First-principles data

Formula & Case & Method & Remark & Result \\
\hline
a-HfO₂ at 6.7 OH nm⁻² with surface-bound O-Ru(C₆H₆)(chd·H)* from the Ru(C₆H₆)(chd) + O-H* step that moves H onto chd & reaction Ru(C6H6)(chd·H)* + H2 → RuH(C6H6)* + chd·H2, A = 1.19 nm² per cell & optB88-vdW//r²SCAN+rVV10 & not checked against measurements; one patch of a glass that a learned potential made & reaction energy including product desorption, relative to the separated reactants, with the surface annealed 0.00 eV \\
TiN(111), with a full layer of NH in the places of the next N & reaction Mo(CO)6 → Mo(CO)5* + CO, 0.93 nm² cell & rev-vdW-DF2//r²SCAN+rVV10 & not checked against measurements & reaction energy with the products still adsorbed, referenced to the separated reactants 0.56 eV; reaction energy including product desorption, relative to the separated reactants 0.75 eV; by-product desorption energy 0.19 eV \\
dried a-SiO₂ substrate with strained Si exposed at the surface and free OH at 1.4 groups/nm² & reaction O-H* + Hf(MeCp)2Me(OMe) → O-Hf(MeCp)2Me* + MeOH (Hf(MeCp)2Me(OMe) = methoxo(methyl)bis(methylcyclopentadienyl)hafnium), A = 1.45 nm² per cell & HSE06-D3(BJ)//r²SCAN+rVV10 & not checked against measurements; one patch of a glass that a learned potential made; the gaseous product is hardly bound there; the slab has a lower form & reaction energy with the products still adsorbed, referenced to the separated reactants -1.06 eV \\